[DFT (PBEsol)] monoclinic SnBa4SiSe8 in Pm: bulk modulus = 29 GPa
[HSE06 hybrid DFT] tetragonal silver cadmium indium sulfide AgCd2InS4 in I-42m, under 3 GPa: lowest optical phonon at the zone centre (negative if imaginary) = 41.08 cm⁻¹
[DFT (PBEsol)] tetragonal intermetallic MgMoAu2 in P4/mmm: elastic constant C13 = 145.1 GPa, elastic constant C33 = 192.4 GPa, elastic constant C44 = 84.67 GPa, Drude plasma energy (mean over directions) = 6.075 eV, Drude plasma energy (in the basal plane) = 6.934 eV, Drude plasma energy (along c) = 3.815 eV
[SevenNet-0 (machine-learned potential)] monoclinic calcium aluminum oxide CaAl2O4 in P2_1/m, -1.6% biaxial strain parallel to (001): lowest optical phonon at the zone centre (negative if imaginary) = 136.8 cm⁻¹
[DFT (PBEsol)] trigonal lutetium indium gallium nitride LuIn2GaN4 in P3m1: elastic Debye temperature = 357.4 K
[WC] tetragonal intermetallic Mo2NbRu2Cu in P4mm (remark: doubtful: it includes the strain energy of another functional's geometry): energy of formation = 0.09 eV per atom
[SCAN] wurtsalt ZrZnN2, +3% biaxial strain parallel to (0001): energy relative to the unstrained cell = 29.52 meV/atom, mean in-plane stress, positive in tension = 12.27 GPa
[DFT (PBEsol)] Cd3Zn3S2Se4 in P3m1, +1.6% uniaxial strain along [1-100]: volume = 24.2 Å³ per atom
[DFT (PBEsol)] trigonal CdPb2S2Se in P-3m1: elastic constant C13 = 50.91 GPa, elastic constant C33 = 91.35 GPa, elastic constant C44 = 33.09 GPa, Poisson's ratio (Hill average) = 0.329, longitudinal speed of sound in a polycrystal = 3.595 km/s, transverse speed of sound in a polycrystal = 1.816 km/s
[r2SCAN meta-GGA] ZrNiCu in I4mm: calculated band gap = 0.00 eV
[TPSS] trigonal SnCaTeO6 in P312: energy of formation = -1.86 eV per atom
[r2SCAN meta-GGA] hexagonal tantalum tin selenide TaSnSe2 in P-6m2, uniaxial strain ∥ [1-100]: -1.5%: volume = 23.4 Å³ per atom
[HSE06 hybrid DFT] BaSr2Tl3Sn3H3 in R3: calculated band gap = 0.19 eV
[r2SCAN meta-GGA] BaNiF6 in R-3: energy of formation = -2.75 eV per atom
[DFT (PBEsol)] RbK2Cu3Cl6 in C2/m (remark: doubtful): hole mass (harmonic mean over directions) = 3.752 m_e
[r2SCAN meta-GGA] In2GaAl2P5 in I-4m2, +2.25% shear strain between [110] and [001] (remark: without LO-TO splitting): top optical phonon = 443 cm⁻¹